- lone palladium atom on a free-standing one-layer 1T-SnS2 membrane with two S vacancies, one in each face and as near each other as possible, where it lands: r2SCAN+rVV10 Bader charge of Pd -0.20 e, Hirshfeld moment of Pd 0.00 μB, net spin moment 0 μB, shortest Pd-S distance 2.43 Å, shortest Pd-Sn distance 2.52 Å
- α-quartz silicon dioxide (P3_221, #154), (Ge(Si) + O(i)) complex, charge -1, spin 1/2, about C1 symmetry, nucleus: Si with 4 O at 1.60 to 1.62 Å, 4.25 Å from the atom with the most spin: DD-PBE0 on HSE06 geometries net spin on the atom (in its Voronoi cell) -0.001 electrons
- low-density a-InGaZnO4 (ρ = 5.24 g/cm³), O atom (bonded to 1 Ga and 2 Zn at 1.81 to 1.95 Å), defect-free, quenched sample 5: LAK on r2SCAN geometries (remark: such values missed their lab check; a learned potential made the glass; the sign means little, as η is near 1) quadrupole coupling C_Q of ¹⁷O 3.85 MHz
- H interstitial in amorphous In2O3, 180-atom sample no. 2: DD-PBE0 + transition-state theory with r2SCAN prefactors (remark: a learned potential made the glass; the activation energy is too high, to judge by measurements) activation energy of the defect's diffusivity (charge +1, 100 to 400 °C) 1.19 eV, log10 of the diffusivity's Arrhenius prefactor in cm²/s (charge +1, 100 to 400 °C) -1.7
- bare W(110) surface, surface W atom (bonded to 10 W, and to N of the adsorbate; 0.1 Å above the adsorbate-free surface's top heavy atom; one of 4 alike) beside reacted Ta(NMe2)5 (split into C8H24N4Ta (on W) and C2H6N (on W)), coverage 0.88 per nm²: RPBE ΔSCF on r2SCAN+rVV10 geometries (remark: its lab check passed, but had no case like this; other products may be lower) core-level W 4f7/2 binding energy (from the Fermi level, calibrated to one measured line) 31.23 eV, core-level W 4f7/2 binding-energy shift (relative to the substrate's own line) -0.16 eV
- Ru(0001) with a terrace F coverage of 1.0 nm⁻², etch step *RuF + *F → RuF2(g) (the Ru is an adatom, and takes F from the terrace), 1.01 nm² cell: r2SCAN+rVV10 (remark: the open-shell product is less sure) zero-point correction to the reaction energy (to the separated products) -0.03 eV
- Si–O bond cleavage in Si(OH)3-OSi(OH)3 (a cluster model of SiO2) by HF2⁻ in aqueous solution, 3 further explicit waters, etchant at 1 mol/L, associative path: LC-ωPBE-D3(BJ)/SMD//B3LYP-D4 (remark: this method missed its lab check) Gibbs energy of the product complex relative to the separated reactants (25 °C) 3.6 kJ/mol
- cubic metallic lead (Fm-3m, #225): r2SCAN + spin-orbit coupling (remark: not checked against measurements; the lattice has imaginary phonons at 295 K in one or more functionals) Fermi surface area summed over both spins 35.4 Å⁻², mean Fermi velocity 13.4 ×10⁵ m/s, density of states at the Fermi level 0.526 states/(eV atom)